[LC-ωPBE-D3(BJ)/SMD//B3LYP-D4 with no outer waters] aqueous conversion of [Ce(C2H5NO2)(OH)(H2O)5]³⁺ (distorted dodecahedral, singlet, ligand bound by 2 carboxyl O, protonated at amine N) to [Ce(C2H5NO2)(OH)(H2O)6]³⁺ (tricapped trigonal prismatic, singlet, ligand bound by 2 carboxyl O, protonated at amine N), balanced by liquid water; ligand, in any protonation state: glycinate (remark: not checked against measurements): standard Gibbs energy change (ΔG°, 25 °C) = 11.2 kJ/mol
[r2SCAN-D4/SMD//B3LYP-D4 with no outer waters] the aqueous conversion of [Cu(C6H5O2)(H2O)3]⁺ (square pyramidal, doublet, ligand bound by 1 phenolic O and 1 phenolic OH, protonated at coordinated phenolic O) to [Cu(C6H5O2)(H2O)5]⁺ (octahedral, doublet, ligand bound by 1 phenolic O, protonated at phenolic O), balanced by liquid water; ligand, in any protonation state: catecholate (remark: not checked against measurements): standard Gibbs energy change (ΔG°, 25 °C) = -2.8 kJ/mol